orthorhombic CdHg2Se3 [Cmc21] by r2SCAN+D4 -> formation enthalpy -0.4 eV per atom
GaB2NP2 [P3m1] by AM05 -> formation enthalpy -0.5 eV per atom
cubic Ti7Ge [Pm-3] by LDA (remark: doubtful: it includes the strain energy of another functional's geometry) -> formation enthalpy -0.2 eV per atom
tetragonal PtCuAl2 [I-4m2] by vdW-DF -> formation enthalpy -0.6 eV per atom
monoclinic K5AuBr4 [C2/m] by r2SCAN -> formation enthalpy -1.7 eV per atom
tetragonal TaIrCu2 [I4/mmm] by SCAN -> formation enthalpy -0.2 eV per atom
tetragonal KGaSiS4 [I-4] by r2SCAN+D3(BJ) -> formation enthalpy -1.1 eV per atom
Fe2GeS4 [I-42m] by r2SCAN -> formation enthalpy -0.5 eV per atom
tetragonal Cu3InSb2 [I4/mmm] by r2SCAN+rVV10 (remark: doubtful: it includes the strain energy of another functional's geometry) -> formation enthalpy 0.2 eV per atom
trigonal La3YS6 [P3m1] by MACE-MPA-0 (machine-learned potential) -> formation enthalpy -2.1 eV per atom
trigonal Ca3Mg2Cu2P4 [P-3m1] by LDA -> formation enthalpy -1.0 eV per atom
CdSbO2F [P21/m] by MS-PBEl (remark: doubtful: it includes the strain energy of another functional's geometry) -> formation enthalpy -1.4 eV per atom
cubic Zn3GeN [Pm-3m] by r2SCAN -> formation enthalpy 0.4 eV per atom
Cd4SSe2Te [I-42m] by PBEsol -> formation enthalpy -0.5 eV per atom
In3Ga4Sb7 [R3m] by vdW-DF-C09 (remark: doubtful: it includes the strain energy of another functional's geometry) -> formation enthalpy -0.1 eV per atom
orthorhombic CuGaSTe [I212121] by optPBE-vdW -> formation enthalpy -0.4 eV per atom
tetragonal SrAl2Te4 [P4/nbm] by LDA -> formation enthalpy -0.8 eV per atom
cubic RuIr7 [Fm-3m] by revTPSS -> formation enthalpy 0.0 eV per atom
triclinic lithium cadmium borate [P-1] by RPA@r2SCAN -> formation enthalpy -2.2 eV per atom
rhombohedral Zr3Co4Zn [R-3m] by MACE-MPA-0 (machine-learned potential) -> formation enthalpy -0.3 eV per atom
orthorhombic PtF2Br2 [Cmmm] by HSE06+D3(BJ) -> formation enthalpy -1.0 eV per atom
AgZnGe [F-43m] by SevenNet-l3i5 (machine-learned potential) -> formation enthalpy 0.2 eV per atom
orthorhombic CGe2Si5 [Pmm2] by r2SCAN -> formation enthalpy 0.2 eV per atom
monoclinic Ag2P2O7 [C2/m] by N12 -> formation enthalpy -1.5 eV per atom
monoclinic Co3Ag2Ni [C2/m] by r2SCAN (remark: doubtful: it includes the strain energy of another functional's geometry) -> formation enthalpy 0.3 eV per atom
rhombohedral ordered Ta0.75Nb0.25Te2 [R-3m] by rVV10 -> formation enthalpy -0.3 eV per atom
orthorhombic PbCd3SSe3 [Pmm2] by PBEsol -> formation enthalpy -0.5 eV per atom
trigonal ZrTi2SSe5 [P3m1] by TM (remark: doubtful: it includes the strain energy of another functional's geometry) -> formation enthalpy -1.3 eV per atom
tetragonal KCaAs [P4/nmm] by PBEsol -> formation enthalpy -0.8 eV per atom
tetragonal Ba4Zn3AgGe4 [I-42m] by optB88-vdW -> formation enthalpy -0.6 eV per atom
NaAsSe2 [R-3m] by RPA@r2SCAN (remark: doubtful: it includes the strain energy of another functional's geometry) -> formation enthalpy -0.6 eV per atom
cubic LiScRhP [F-43m] by r2SCAN -> formation enthalpy -0.9 eV per atom